According to HSEsol, NiRuY2(110) (space group Fm-3m, no. 225) (7.1 Å thick film) has a calculated band gap Eg of 0.00 eV.

At the PBEsol level, BeHgS2 (space group Pmn21, no. 31) shows a calculated band gap Eg of 1.03 eV.

According to vdW-DF3-opt1, Au2BiSn(100) (space group Pmmn, no. 59) (6.6 Å thick film) has a calculated band gap Eg of 0.00 eV.

At the HSE12 level, Au4Pd3Y(100) (space group I4/mmm, no. 139) (4.1 Å thick film) shows a calculated band gap Eg of 0.00 eV.

At the HSE06 level, the (110) surface of PdAg4Zn5 (space group P4/mmm) (8.8 Å film) shows a calculated band gap Eg of 0.00 eV.

According to PBEsol, MgS3SeZn3(11-20) (space group P3m1, no. 156) (7.8 Å thick film) has a calculated band gap Eg of 2.54 eV.

At the HSE06 level, a (110) film of CoPt5 (about 8 Å thick ({100} on the underlying cubic axes)) shows a calculated band gap Eg of 0.00 eV.

According to r2SCAN, the (010) surface of Hf3Ti2C5 (space group Immm) (4.5 Å film) has a calculated band gap Eg of 0.00 eV.

At the HISS level, Au2Nb(001) (space group I4/mmm, no. 139) (18.1 Å thick film) shows a calculated band gap Eg of 0.00 eV.

According to HSE06, an isolated sheet of SbSnTe3 (space group P21/m, no. 11) (number of layers: 2) has a calculated band gap Eg of 0.00 eV.

At the r²SCAN+D3(BJ) level, AsCu4(110) (space group I4/m, no. 87) (12.3 Å thick film) shows a calculated band gap Eg of 0.00 eV.

At the HSE06 level, AgBa2In2(010) (space group C2/m, no. 12) (10.4 Å thick film) shows a calculated band gap Eg of 0.00 eV.